Simulation summary

PBEsol ΔSCF on r2SCAN+rVV10 geometries predicts that a surface Rh atom (bonded to H and 9 Rh; level with the adsorbate-free surface's top heavy atom) beside the adsorbed product of the step Pt(MeCp)Me3 → Pt(MeCp)Me2* + Me* on bare (111)-oriented rhodium surface (coverage 1.01 per nm²) (remark: its lab check passed, but had no case like this; the product may have lower forms) has a core-level Rh 3d5/2 binding energy (from the Fermi level, calibrated to one measured line) of 306.82 eV and a core-level Rh 3d5/2 binding-energy shift (relative to the substrate's own line) of -0.39 eV.